When a 5-atom molybdenum nucleus on clean θ-TaN(0001) (Ta-terminated) (most stable horizontal arrangement) is calculated with PBEsol, the minimum Mo-Mo interatomic distance in the cluster is 2.37 Å, the closest contact with a surface Ta atom is 2.53 Å, the qB(cluster) is -1.43 e, the total Hirshfeld spin moment of the cluster is 0.0 μB and the cluster–support adhesion energy, E_adh (gas-phase cluster fixed in the adsorbed geometry as reference, positive for binding) is 19.57 eV.